When Ba4AlSi3 (Cm) is calculated with r2SCAN, the energy of formation is -0.46 eV per atom.
We ran r2SCAN on cubic antiperovskite Na3HTe and found that its energy of formation is -0.80 eV per atom.
When Zn3Ga2Si3N8 (P-4) is calculated with r2SCAN+rVV10, the energy of formation is -0.92 eV per atom.
When zirconium diarsenide (P4/nmm) is calculated with r2SCAN, the energy of formation is -0.93 eV per atom.